Simulation summary

Q: What does AM05 give for Ag2SnS2Te in Cmc21 (+1% uniaxial strain along [100])?
A: The E_strain is 0.338 meV/atom and the uniaxial tensile stress (negative in compression) is 0.385 GPa.

Q: What does PET-OMAD-S (machine-learned potential) give for ordered Hg₀.₄Cd₀.₆Te in R3m, No. 160 (-1% (112̄0) biaxial strain)?
A: The E_strain is 1.230 meV/atom and the avg. in-plane stress (+ = tension) is -0.590 GPa.

Q: What does LDA give for Al₄CO₄ in Cmc2₁, No. 36 (uniaxial strain ε = +1% along [100])?
A: The E_strain is 0.789 meV/atom and the uniaxial tensile stress (negative in compression) is 2.144 GPa.

Task: estimate the MACE-MPA-0 (machine-learned potential) result for YbPt₅ in P6/mmm, No. 191 (uniaxial strain ε = +0.8% along [0001]).
Answer: E_strain 0.875 meV/atom and uniaxial tensile stress (negative in compression) 1.904 GPa

Task: estimate the rVV10 result for C₁₁H₁₃ClN₂O in P1̄, No. 2 (uniaxial strain ε = +1.5% along [100]).
Answer: E_strain 0.078 meV/atom and uniaxial tensile stress (negative in compression) 0.184 GPa

Task: estimate the PET-OMAD-S+D3(BJ) (machine-learned potential) result for Mg₄La₄N₄SO₃ in Cm, No. 8 (+4.5% biaxial (001) strain at constant perpendicular cell length).
Answer: E_strain 35.27 meV/atom and avg. in-plane stress (+ = tension) 6.439 GPa

Task: estimate the SevenNet-0 (machine-learned potential) result for La₄IrO₇ in C2/m, No. 12 (uniaxial strain ε = -1.5% along [010]).
Answer: E_strain 1.547 meV/atom and uniaxial tensile stress (negative in compression) -2.126 GPa

Q: What does PET-MAD-S 1.6 (machine-learned potential) give for ZrTe in P6̄m2, No. 187 (uniaxial strain ε = -3% along [11̄00])?
A: The E_strain is 6.741 meV/atom and the uniaxial tensile stress (negative in compression) is -3.042 GPa.